First-principles data

ScAlPb4Nb2O12 in Amm2 was studied in GGA-PBE, where its mean separation ⟨d⟩ between aluminum and its 5 closest neighbors equals 1.964 Å.